First-principles data

amorphous In-Ga-Zn oxide (In:Ga:Zn = 3:1:1), In atom (bonded to 6 O; 3.47 Å from the defect) at an O vacancy with one H 2.9 Å away (charge -1; as H on metal; the missing O was bonded to 2 In, 1 Ga and 1 Zn; the metals nearest to the vacant site are In at 1.4 Å, Ga at 1.7 Å, In at 2.5 Å, Zn at 2.5 Å and In at 3.6 Å) by DFT-r2SCAN (remark: not checked against measurements; a learned potential made the glass; metals trap two of the electrons, and in HSE06 such forms are almost never as stable as charge +1; without the cell's charged background, about 0.2 eV higher per unit of positive charge; with the core hole its sign may differ) => initial-state indium 1s core-electron binding energy minus its mean value in the film without defects -0.05 eV, initial-state chemical shift of the In 1s XPS binding energy from the same atom's defect-free value 0.03 eV
amorphous In-Zn oxide (In:Zn = 5:1), In atom (bonded to 5 O; to 6 O without the defect; 3.66 Å from the defect) at an O vacancy with one H 2.8 Å away (charge -1; as H on metal; the missing O was bonded to 2 In and 1 Zn; the metals nearest to the vacant site are In at 1.8 Å, Zn at 1.9 Å, In at 2.5 Å, Zn at 2.7 Å and In at 3.6 Å) by DFT-r2SCAN (remark: not checked against measurements; a learned potential made the glass; it may ionize in a larger cell; metals trap two of the electrons, and in HSE06 such forms are almost never as stable as charge +1; without the cell's charged background, about 0.2 eV higher per unit of positive charge; with the core hole its sign may differ) => initial-state indium 1s core-electron binding energy minus its mean value in the film without defects -0.06 eV, initial-state chemical shift of the In 1s XPS binding energy from the same atom's defect-free value -0.12 eV
amorphous mixed oxide of indium, gallium and zinc in the atomic proportions 4:1:1, In atom (bonded to 5 O; 2.96 Å from the defect) at an O vacancy holding one H (charge +1; as H on metal; the missing O was bonded to 3 In; nearest metals In at 2.1 Å, In at 2.2 Å, In at 2.2 Å, In at 3.0 Å and In at 3.5 Å) by DFT-r2SCAN (remark: not checked against measurements; a learned potential made the glass; without the cell's charged background, about 0.2 eV higher per unit of positive charge; with the core hole its sign may differ) => initial-state indium 1s core-electron binding energy minus its mean value in the film without defects 0.49 eV, initial-state chemical shift of the In 1s XPS binding energy from the same atom's defect-free value 0.04 eV
amorphous In-Ga mixed oxide with a molar In-to-Ga ratio of 1:1, In atom (bonded to 5 O; 3.89 Å from the defect) at an O vacancy holding one H (charge +1; as H on metal; the missing O was bonded to 3 Ga; nearest metals Ga at 1.7 Å, Ga at 2.0 Å, Ga at 2.3 Å, Ga at 3.3 Å and In at 3.5 Å) by DFT-r2SCAN (remark: not checked against measurements; a learned potential made the glass; without the cell's charged background, about 0.2 eV higher per unit of positive charge; with the core hole its sign may differ) => initial-state indium 1s core-electron binding energy minus its mean value in the film without defects 0.01 eV, initial-state chemical shift of the In 1s XPS binding energy from the same atom's defect-free value -0.04 eV
amorphous In-Zn oxide (In:Zn = 2:1), In atom (bonded to 4 O; 2.80 Å from the defect) at interstitial H (charge +1; as a hydroxyl; nearest metals Zn at 2.4 Å, In at 2.6 Å, In at 2.8 Å, In at 2.8 Å and In at 3.4 Å) by DFT-r2SCAN (remark: not checked against measurements; a learned potential made the glass; includes a lasting rearrangement of the glass; without the cell's charged background, about 0.2 eV higher per unit of positive charge; with the core hole its sign may differ) => initial-state indium 1s core-electron binding energy minus its mean value in the film without defects 0.39 eV, initial-state chemical shift of the In 1s XPS binding energy from the same atom's defect-free value 0.05 eV
amorphous In-Ga-Zn oxide (In:Ga:Zn = 2:3:1), In atom (bonded to 5 O; 3.50 Å from the defect) at interstitial H (charge -1; as H on metal; nearest metals Ga at 1.9 Å, In at 1.9 Å, Ga at 3.0 Å, Ga at 3.2 Å and Ga at 3.3 Å) by DFT-r2SCAN (remark: not checked against measurements; a learned potential made the glass; usually not the lowest form at this charge; without the cell's charged background, about 0.2 eV higher per unit of positive charge; with the core hole its sign may differ) => initial-state indium 1s core-electron binding energy minus its mean value in the film without defects -0.41 eV, initial-state chemical shift of the In 1s XPS binding energy from the same atom's defect-free value -0.11 eV
amorphous form of In2O3, In atom (bonded to 6 O; 2.54 Å from the defect) at interstitial H (charge +1; as a hydroxyl; nearest metals In at 2.5 Å, In at 2.6 Å, In at 2.7 Å, In at 2.8 Å and In at 2.9 Å) by DFT-r2SCAN (remark: not checked against measurements; a learned potential made the glass; without the cell's charged background, about 0.2 eV higher per unit of positive charge; with the core hole its sign may differ) => initial-state indium 1s core-electron binding energy minus its mean value in the film without defects -0.29 eV, initial-state chemical shift of the In 1s XPS binding energy from the same atom's defect-free value 0.09 eV
amorphous In-Zn mixed oxide with a molar In-to-Zn ratio of 1:1, In atom (neighbours O at 2.12, 2.25, 2.26, 2.30 and 2.33 Å; H at 1.79 Å; nearest metal In at 3.15 Å; 1.79 Å from the defect) at interstitial H (charge -1; as H on metal; nearest metals In at 1.8 Å, Zn at 2.6 Å, In at 3.1 Å, Zn at 3.1 Å and Zn at 3.1 Å) by DFT-r2SCAN (remark: not checked against measurements; a learned potential made the glass; usually not the lowest form at this charge; without the cell's charged background, about 0.2 eV higher per unit of positive charge; with the core hole its sign may differ) => initial-state indium 1s core-electron binding energy minus its mean value in the film without defects -0.29 eV, initial-state chemical shift of the In 1s XPS binding energy from the same atom's defect-free value -0.53 eV
amorphous mixed oxide of indium, gallium and zinc in the atomic proportions 5:1:6, In atom (bonded to 6 O; 3.86 Å from the defect) at an O vacancy holding one H (charge -1; as H on metal; the missing O was bonded to 4 Zn; nearest metals Zn at 1.8 Å, Zn at 1.9 Å, Zn at 2.1 Å, Zn at 2.1 Å and Ga at 3.5 Å) by DFT-r2SCAN (remark: not checked against measurements; a learned potential made the glass; it may ionize in a larger cell; metals trap two of the electrons, and in HSE06 such forms are almost never as stable as charge +1; without the cell's charged background, about 0.2 eV higher per unit of positive charge; with the core hole its sign may differ) => initial-state indium 1s core-electron binding energy minus its mean value in the film without defects -0.16 eV, initial-state chemical shift of the In 1s XPS binding energy from the same atom's defect-free value 0.42 eV
amorphous In-Zn mixed oxide with a molar In-to-Zn ratio of 1:2, In atom (neighbours O at 2.08, 2.10, 2.11 and 2.16 Å; H at 1.83 Å; nearest metal Zn at 2.85 Å; 1.83 Å from the defect) at interstitial H (charge -1; as H on metal; nearest metals In at 1.8 Å, Zn at 1.9 Å, Zn at 2.1 Å, In at 2.9 Å and In at 2.9 Å) by DFT-r2SCAN (remark: not checked against measurements; a learned potential made the glass; usually not the lowest form at this charge; without the cell's charged background, about 0.2 eV higher per unit of positive charge; with the core hole its sign may differ) => initial-state indium 1s core-electron binding energy minus its mean value in the film without defects -0.17 eV, initial-state chemical shift of the In 1s XPS binding energy from the same atom's defect-free value -0.33 eV
amorphous mixed oxide of indium, gallium and zinc in the atomic proportions 3:2:1, In atom (bonded to 6 O; 3.87 Å from the defect) at an O vacancy with one H 6.8 Å away (charge +1; as H on metal; the missing O was bonded to 2 In, 1 Ga and 1 Zn; the metals nearest to the vacant site are Zn at 1.9 Å, In at 1.9 Å, Ga at 2.3 Å, In at 2.5 Å and In at 3.4 Å) by DFT-r2SCAN (remark: not checked against measurements; a learned potential made the glass; includes a lasting rearrangement of the glass; without the cell's charged background, about 0.2 eV higher per unit of positive charge; with the core hole its sign may differ) => initial-state indium 1s core-electron binding energy minus its mean value in the film without defects -0.02 eV, initial-state chemical shift of the In 1s XPS binding energy from the same atom's defect-free value -0.10 eV
amorphous mixed oxide of indium, gallium and zinc in the atomic proportions 3:1:2, In atom (bonded to 6 O; 3.63 Å from the defect) at an O vacancy with one H 3.6 Å away (charge -1; as H on metal; the missing O was bonded to 3 In and 1 Ga; the metals nearest to the vacant site are Zn at 1.5 Å, Ga at 1.6 Å, In at 2.5 Å, Zn at 2.8 Å and Zn at 3.5 Å) by DFT-r2SCAN (remark: not checked against measurements; a learned potential made the glass; it may ionize in a larger cell; metals trap two of the electrons, and in HSE06 such forms are almost never as stable as charge +1; without the cell's charged background, about 0.2 eV higher per unit of positive charge; with the core hole its sign may differ) => initial-state indium 1s core-electron binding energy minus its mean value in the film without defects -0.14 eV, initial-state chemical shift of the In 1s XPS binding energy from the same atom's defect-free value -0.21 eV